Calculated properties

## Zn2NI (Pnma), Te substituting for I, 1 in 8
r2SCAN+D3(BJ) results
net spin magnetization integrated over the cell: 1 Bohr magnetons
largest on-site spin moment: 0.425 Bohr magnetons

## CaSn3Se4 (Cmmm), neutral Sn-on-Se antisite (next to 1 Ca and 5 Sn), 32-atom cell, from the pure elements
rev-vdW-DF2 results
remark: doubtful: it includes the strain energy of another functional's geometry
E_form: 2.5 eV

## SnPb₂SeTe₂ (P3m1, #156), (11-20) face, 11.1 Å thick film
HISS+SOC results
calculated band gap E_g: 0.8 eV

## Ni₉HfSi₂ (P4/mmm, #123), neutral Hf on the Si site, 48-atom supercell, elemental reference states
PBEsol results
E_form: 0.4 eV

## Al₂CuNiRu (I4mm, #107), (110) face, 6.3 Å thick film
AM05 results
E_vac − E_F: 4.6 eV

## PdLa₂BaO₅ (P4/mbm, #127), Fe atom occupying a Pd lattice site, 1 out of 4
r2SCAN results
energy of substitution: -0.9 eV

## tin disulfide (R-3m, #166), Ta atom occupying a Sn lattice site (site 2 of 2), 1 out of 12
HSE06+D3(BJ) results
remark: doubtful: a missing or small moment may come from starting with too little spin, or none
calculated widest band gap in the vicinity of the Fermi level: 0.910 eV
calculated ε(lowest unoccupied) − ε(highest occupied): 0.000 eV
net spin magnetization integrated over the cell: 0.000 Bohr magnetons
largest on-site spin moment: 0.000 Bohr magnetons
experiment: undoped SnS2 (P-3m1): band gap = 2.2 eV (298 K, direct)

## dizirconium silicide (P-62m, #189), (10-10) face, 19.0 Å thick film
HSEsol results
electronic density of states near the Fermi level (within about 0.2 eV): 0.541 states/eV per atom

## AlPdY (Pnma, #62), (001) face, 7.7 Å thick film
HSE06 results
E_vac − E_F: 3.2 eV

## TiHfSe₃Te (Pm, #6), freestanding sheet, 2-layer slab
rVV10 results
remark: doubtful
E_vac − E_F: 5.2 eV

## AgAu₈Pd₂ (C2/m, #12), (001) face, 12.3 Å thick film
r2SCAN results
⟨d_NN⟩: 2.786 Å
film thickness (nucleus to nucleus): 11.49 Å
min. internuclear distance: 2.736 Å

## Ge₃C (R-3m, #166)
LDA results
remark: doubtful: it includes the strain energy of another functional's geometry
ΔH_f: 0.6 eV per atom

## Al₂Ga₄AsSb₅ (P1, #1)
LMBJ results
calculated widest band gap in the vicinity of the Fermi level: 0.596 eV
calculated ε(lowest unoccupied) − ε(highest occupied): 0.596 eV

## Ga₂Al₂TeSeS₂ (Cm, #8)
HSE06+D3(BJ) results
calculated band gap E_g: 1.9 eV

## MnLiKCl₆ (P312, #149)
PBEsol results
V/N: 26 Å^3/atom

## RbKAuSb (P21/m), Cs substituting for Rb, 1 in 8
AM05 results
remark: doubtful: it includes the strain energy of another functional's geometry
energy of substitution: -0.1 eV